HSE06+D3 run on tetragonal scheelite TlReO4 finished: computed band gap = 4.54 eV